{"compound": "a single Ta adatom at an A step (with a square microfacet) of Au(111)", "method": "RPBE", "remark": "the same calculation in r2SCAN+rVV10 missed its lab check on barriers; the adatom is metastable, as it's lower once it enters or rearranges the surface; it may sink or react before it hops", "hop barrier on the terrace at the top of the step [eV]": 0.000}
{"compound": "single Ti adatom at a type-A step edge (square microfacet) of Rh(111)", "method": "DFT (PBEsol)", "remark": "the same calculation in r2SCAN+rVV10 missed its lab check on barriers", "hop barrier on the terrace at the top of the step [eV]": 0.311, "hop barrier for an adatom attached at the step's foot, moving along the step [eV]": 0.472, "barrier for adatom descent by rolling over the step edge, from the upper-edge site [eV]": 0.754, "Ehrlich–Schwoebel barrier for hopping (step-descent saddle energy minus terrace saddle energy) [eV]": 0.722, "activation energy for step descent via the exchange mechanism, starting at the upper edge [eV]": 0.427, "ES barrier for descent by exchange, E_saddle(step) − E_saddle(terrace) [eV]": 0.395}
{"compound": "single Ti adatom at a type-A step edge (square microfacet) of Pd(111)", "method": "r²SCAN+rVV10", "remark": "this method missed its lab check on barriers; the adatom is metastable, as it's lower once it enters or rearranges the surface; the slab's magnetism may be an artefact", "hop barrier on the terrace at the top of the step [eV]": 0.091, "hop barrier for an adatom attached at the step's foot, moving along the step [eV]": 0.652, "barrier for adatom descent by rolling over the step edge, from the upper-edge site [eV]": 1.271, "Ehrlich–Schwoebel barrier for hopping (step-descent saddle energy minus terrace saddle energy) [eV]": 1.180, "activation energy for step descent via the exchange mechanism, starting at the upper edge [eV]": 0.269, "ES barrier for descent by exchange, E_saddle(step) − E_saddle(terrace) [eV]": 0.178}
{"compound": "single Fe adatom at a type-A step edge (square microfacet) of Cu(111)", "method": "DFT (PBEsol)", "remark": "the same calculation in r2SCAN+rVV10 missed its lab check on barriers", "hop barrier on the terrace at the top of the step [eV]": 0.057, "hop barrier for an adatom attached at the step's foot, moving along the step [eV]": 0.341, "barrier for adatom descent by rolling over the step edge, from the upper-edge site [eV]": 0.761, "Ehrlich–Schwoebel barrier for hopping (step-descent saddle energy minus terrace saddle energy) [eV]": 0.720, "activation energy for step descent via the exchange mechanism, starting at the upper edge [eV]": 0.263, "ES barrier for descent by exchange, E_saddle(step) − E_saddle(terrace) [eV]": 0.222}